DFT results

Within EAM (force field), FeMo2 (No. 164) (ordered P-3m1 structure with 42% unlike-atom pairs) is found to have an E_rel (reference: P-3m1 ordering, 67% unlike pairs) of 53.09 meV per atom.